| crystal | case | method | N-C distance at the transition state (a bond that the reaction breaks) [Å] | lower bound on the transition state's imaginary frequency [cm-1] |
|---|---|---|---|---|
| clean Mo(110) | reaction NMe2* → NMe* + CH3* (ligand's decomposition on a metal; following HNMe2 → NMe2* + H), 1.12 nm² cell | r²SCAN+rVV10 | 1.96 | 625 |